Simulation summary

compound	space group	system	method	remark	result
tetragonal Au$_5$GeZn$_4$	P4/mmm	-	HSE06	-	computed electronic band gap 0.0 eV
monoclinic Bi$_8$Te$_3$	C2/m	Fe on the Bi site (site 4 of 4), 1-in-24 replacement	HSE03	doubtful: the moment doesn't fit the electron count, so bands are partly filled on this k-mesh	computed HOMO-LUMO energy gap ΔE$_{HL}$ 0.000 eV; net spin magnetic moment per cell 3.5 Bohr magnetons; largest atomic spin magnetic moment 3.405 Bohr magnetons
triclinic C$_7$HfNb$_2$Ta$_4$	P$\bar{1}$	neutral Hf-on-Nb antisite defect, 28 atoms/cell	PBEsol	-	N(E) within ~0.4 eV of E$_F$ 0.293 states/eV per atom
tetragonal KN$_2$Ta	I$\bar{4}$2d	-	PET-MAD-S 1.6 (machine-learned potential)	-	wavenumber of the lowest-lying optical phonon at the Brillouin zone centre (negative if imaginary) 76.14 cm^-1
tetragonal GaPdY$_2$	P4/mmm	-	HISS	-	computed electronic band gap 0.0 eV
B$_2$MoNi	-	(001) thin film, ~13 Å thick, indexed on the ordered crystal's axes, outermost Ni replaced by Pt	PBEsol	-	N(E) within ~0.2 eV of E$_F$ 0.387 states/eV per atom
tetragonal ordered In$_{0.25}$Ga$_{0.75}$P	P$\bar{4}$m2	neutral P-on-In antisite defect, 32 atoms/cell	r2SCAN+D4	-	computed widest DOS gap near the Fermi level E$_F$ 0.566 eV; computed HOMO-LUMO energy gap ΔE$_{HL}$ 0.366 eV
orthorhombic ordered Mg$_{0.5}$Cd$_{0.5}$S	Pmc2$_1$	(010)-oriented surface, 7.0 Å slab	r2SCAN	-	VBM depth below vacuum 6.7 eV
orthorhombic nickel monosilicide (NiSi)	Pmmn	Fe on the Ni site, 1-in-16 replacement	PBEsol	-	N(E) within ~0.4 eV of E$_F$ 0.262 states/eV per atom
tetragonal Pd$_5$V$_4$	I4/mmm	-	r2SCAN	-	cell length a 8.312 Å; unit-cell edge length c 3.667 Å; density ρ 9.645 g cm⁻³; mean nearest-neighbour distance 2.648 Å; minimum interatomic distance 2.622 Å
triclinic cupric tungstate	P$\bar{1}$	(100)-oriented surface, 9.3 Å slab	r2SCAN	not the ground state; doubtful: the run may have ended in a false, metastable or unconverged electronic or spin state	VBM depth below vacuum 5.8 eV
orthorhombic GePtSc	Pnma	-	PBEsol	-	N(E) within ~0.4 eV of E$_F$ 0.423 states/eV per atom
hexagonal AlLuPd	P$\bar{6}$2m	(10$\bar{1}$0)-oriented surface, 18.6 Å slab	PBEsol	-	N(E) within ~0.2 eV of E$_F$ 0.693 states/eV per atom
Zr3Ge2	P4/mbm	neutral Zr vacancy (4-fold site), 30-atom cell	LDA	-	N(E) within ~0.4 eV of E$_F$ 0.685 states/eV per atom
tetragonal Au$_4$BiPd$_5$	P4/mmm	(110)-oriented surface, 4.7 Å slab	HISS	-	computed electronic band gap 0.0 eV
Sr2MnO3Cl	P4/nmm	(100) surface, 9.6 Å film	PBEsol	-	N(E) within ~0.2 eV of E$_F$ 0.095 states/eV per atom; spin polarisation in the vicinity of the Fermi level 100 %; largest atomic spin magnetic moment 3.323 Bohr magnetons
trigonal La$_2$Sr	P$\bar{3}$m1	-	vdW-DF-C09	-	N(E) within ~0.2 eV of E$_F$ 1.512 states/eV per atom; average Fermi velocity 2.152 10⁵ m/s; shear modulus (VRH average) 10.52 GPa; Young's modulus (Voigt–Reuss–Hill average) 27.43 GPa; elastic stiffness coefficient c$_{11}$ 46.45 GPa; elastic stiffness coefficient c$_{12}$ 19.01 GPa
trigonal Ir$_2$NiSc$_3$	P$\bar{3}$m1	Ru on the Ir site (site 2 of 3), 1-in-12 replacement	PBEsol	-	N(E) within ~0.4 eV of E$_F$ 0.469 states/eV per atom
hexagonal AgAu	P$\bar{6}$m2	-	LDA	-	N(E) within ~0.4 eV of E$_F$ 0.289 states/eV per atom
tetragonal Ca$_4$PSn	P4/mmm	(101)-oriented surface, 16.4 Å slab	HSE06	-	computed electronic band gap 0.0 eV
monoclinic stannous sulfide (SnS)	P2$_1$/m	Se on the S site, 1-in-16 replacement	r2SCAN	doubtful: it includes the strain energy of another functional's geometry	substitution energy E$_{sub}$ 0.1 eV
tetragonal Cu$_4$HfSc$_5$	P4/mmm	Zr on the Hf site, 1-in-4 replacement	PET-OMat-S (machine-learned potential)	-	substitution energy E$_{sub}$ -0.1 eV
tetragonal FeIr$_3$	P4/mmm	Sb on the Ir site (site 2 of 2), 1-in-24 replacement	HSE06	doubtful: it includes the strain energy of another functional's geometry	substitution energy E$_{sub}$ -0.3 eV
cubic CaSiSr	F$\bar{4}$3m	(110)-oriented surface, 7.8 Å slab	HSE06	-	computed lowest direct band-gap energy E$_{dir}$ 0.555 eV